{"compound": "PtSi", "space_group": "P213", "method": "DFT-PBEsol", "density [g/cc]": 12.54, "average nearest-neighbor distance [Å]": 2.452, "a [Å]": 4.907, "average of the 7 shortest interatomic distances from the Pt site [Å]": 2.617, "expt.": "PtSi (MnP type, Pnma): density 12.4 g/cm³"}
{"compound": "ordered Al0.25In0.75", "space_group": "#221", "method": "DFT-PBEsol", "density [g/cc]": 6.545, "average nearest-neighbor distance [Å]": 3.218, "a [Å]": 4.551, "average of the 12 shortest interatomic distances from the In site [Å]": 3.218}
{"compound": "GeSi2", "space_group": "#156", "method": "DFT-r2SCAN", "density [g/cc]": 3.408, "average nearest-neighbor distance [Å]": 2.380, "a [Å]": 3.880, "length of lattice vector c [Å]": 19.25, "average of the 4 shortest interatomic distances from the Ge site [Å]": 2.406}
{"compound": "Ti4SSeTe6", "space_group": "Pm", "method": "rev-vdW-DF2", "density [g/cc]": 5.783, "average nearest-neighbor distance [Å]": 2.680, "a [Å]": 6.317, "unit cell dimension b [Å]": 3.653, "length of lattice vector c [Å]": 13.29, "conventional unit cell angle β [°]": 90.06}
{"compound": "willemite-II Si3N4", "system": "ε_[001] = +2.4%, uniaxial", "method": "DFT-PBE", "density [g/cc]": 3.387, "average nearest-neighbor distance [Å]": 1.757, "shortest center-to-vertex distance in the Si coordination polyhedron [Å]": 1.756, "distance from Si to its farthest first-shell neighbor [Å]": 1.762, "average transverse strain [%]": -0.822, "expt.": "unstrained Si3N4 (phase not stated): density 3.1 g/cm³ (bulk)"}
{"compound": "CaCu3Os4O12", "space_group": "#204", "method": "DFT-PBE", "density [g/cc]": 9.177, "average nearest-neighbor distance [Å]": 2.021, "a [Å]": 7.538, "average of the 6 shortest interatomic distances from the Os site [Å]": 2.008}
{"compound": "double perovskite Ba2CdWO6", "space_group": "#225", "method": "DFT-PBEsol", "density [g/cc]": 7.641, "average nearest-neighbor distance [Å]": 2.161, "a [Å]": 8.338, "average of the 6 shortest interatomic distances from the Cd site [Å]": 2.247}
{"compound": "SnSTe", "space_group": "R3m", "method": "PBE+D3(BJ)", "density [g/cc]": 6.112, "average nearest-neighbor distance [Å]": 2.839, "a [Å]": 3.898, "length of lattice vector c [Å]": 17.24, "average of the 6 shortest interatomic distances from the Sn site [Å]": 2.885}
{"compound": "Ba2SnO4", "space_group": "#62", "method": "DFT-PBEsol", "density [g/cc]": 5.843, "average nearest-neighbor distance [Å]": 2.117, "a [Å]": 7.723, "unit cell dimension b [Å]": 6.174, "length of lattice vector c [Å]": 10.90, "average of the 4 shortest interatomic distances from the Sn site [Å]": 1.960, "expt.": "Ba2SnO4 (I4/mmm): density 6.4 g/cm³ (nanostructure, experimental, nanocrystalline powder, hydrostatic in toluene)"}
{"compound": "Cs4Ge3S3", "space_group": "Fmm2", "method": "DFT-r2SCAN", "density [g/cc]": 3.803, "average nearest-neighbor distance [Å]": 2.835, "a [Å]": 8.946, "unit cell dimension b [Å]": 10.39, "length of lattice vector c [Å]": 15.89, "mean first-shell distance at the Ge site [Å]": 2.415}
{"compound": "NbCoNi2Al2", "space_group": "#38", "method": "DFT-PBEsol", "density [g/cc]": 7.130, "average nearest-neighbor distance [Å]": 2.488, "a [Å]": 2.718, "unit cell dimension b [Å]": 4.320, "length of lattice vector c [Å]": 12.82, "average of the 14 shortest interatomic distances from the Nb site [Å]": 2.728}
{"compound": "HfWN2", "space_group": "#187", "method": "DFT-PBEsol", "density [g/cc]": 15.00, "average nearest-neighbor distance [Å]": 2.190, "a [Å]": 2.920, "length of lattice vector c [Å]": 5.852, "average of the 6 shortest interatomic distances from the W site [Å]": 2.146}
{"compound": "zinc-blende AlP", "space_group": "#216", "system": "(001) biaxial strain, ε = -0.8%", "method": "DFT-PBE", "density [g/cc]": 2.319, "average nearest-neighbor distance [Å]": 2.380, "shortest center-to-vertex distance in the Al coordination polyhedron [Å]": 2.380, "distance from Al to its farthest first-shell neighbor [Å]": 2.380, "lattice strain Δd/d_0 of the (001) planes [%]": 0.775, "expt.": "unstrained AlP (sphalerite, F-43m): density 2.36 g/cm³ (X-ray density)"}
{"compound": "cubic BaTiO3", "system": "(001) biaxial strain, ε = +2%", "method": "DFT-PBE", "density [g/cc]": 5.807, "average nearest-neighbor distance [Å]": 2.184, "shortest center-to-vertex distance in the Ba coordination polyhedron [Å]": 2.852, "distance from Ba to its farthest first-shell neighbor [Å]": 2.900, "lattice strain Δd/d_0 of the (001) planes [%]": -1.372, "expt.": "unstrained BaTiO3 (cubic, Pm-3m): density 6.017 g/cm³ (above 393 K)"}
{"compound": "VZr2CN2", "space_group": "I4mm", "method": "DFT-PBE", "remark": "doubtful", "density [g/cc]": 6.599, "average nearest-neighbor distance [Å]": 2.151, "a [Å]": 3.198, "length of lattice vector c [Å]": 13.45, "average of the 6 shortest interatomic distances from the V site [Å]": 2.228}
{"compound": "HfS2", "space_group": "#205", "method": "PBE+D3(BJ)", "density [g/cc]": 6.621, "average nearest-neighbor distance [Å]": 2.555, "a [Å]": 6.244, "closest interatomic contact involving hafnium [Å]": 2.555, "expt.": "HfS2 (hexagonal, P-3m1): density 6.03 g/cm³ (theoretical density)"}
{"compound": "V3Mn", "space_group": "#65", "method": "DFT-PBE", "density [g/cc]": 6.818, "average nearest-neighbor distance [Å]": 2.462, "a [Å]": 2.932, "unit cell dimension b [Å]": 4.240, "length of lattice vector c [Å]": 8.140, "mean first-shell distance at the V site [Å]": 2.683}
{"compound": "MgGeSSe", "space_group": "#160", "method": "DFT-PBEsol", "density [g/cc]": 4.338, "average nearest-neighbor distance [Å]": 2.667, "a [Å]": 3.837, "length of lattice vector c [Å]": 18.73, "average of the 6 shortest interatomic distances from the Ge site [Å]": 2.743}
{"compound": "SbAlPAs", "space_group": "#156", "method": "DFT-PBEsol", "density [g/cc]": 3.996, "average nearest-neighbor distance [Å]": 2.474, "a [Å]": 3.931, "length of lattice vector c [Å]": 7.905, "average of the 4 shortest interatomic distances from the Sb site [Å]": 2.807}
{"compound": "Sn2ZrMo2S10", "space_group": "#164", "method": "rVV10", "density [g/cc]": 4.354, "average nearest-neighbor distance [Å]": 2.543, "a [Å]": 3.570, "length of lattice vector c [Å]": 29.07, "average of the 6 shortest interatomic distances from the Zr site [Å]": 2.562}
{"compound": "Zr4GeO10", "space_group": "#71", "method": "DFT-r2SCAN", "density [g/cc]": 6.229, "average nearest-neighbor distance [Å]": 2.139, "a [Å]": 3.582, "unit cell dimension b [Å]": 5.034, "length of lattice vector c [Å]": 17.67, "average of the 8 shortest interatomic distances from the Ge site [Å]": 2.106}
{"compound": "TiTaRu2Si4", "space_group": "P2/m", "method": "DFT-PBE", "density [g/cc]": 7.767, "average nearest-neighbor distance [Å]": 2.500, "a [Å]": 5.311, "unit cell dimension b [Å]": 2.918, "length of lattice vector c [Å]": 7.494, "conventional unit cell angle β [°]": 90.12}
{"compound": "Ca3Al", "space_group": "#225", "method": "DFT-r2SCAN", "density [g/cc]": 1.954, "average nearest-neighbor distance [Å]": 3.438, "a [Å]": 7.939, "average of the 8 shortest interatomic distances from the Al site [Å]": 3.438, "expt.": "Ca3Al (amorphous): density 1.8 g/cm³"}
{"compound": "PtNi5", "space_group": "Cmmm", "system": "spins alternating (100) planes", "method": "DFT-PBE", "remark": "doubtful: the run may have ended in a false, metastable or unconverged electronic or spin state", "density [g/cc]": 11.59, "average nearest-neighbor distance [Å]": 2.501}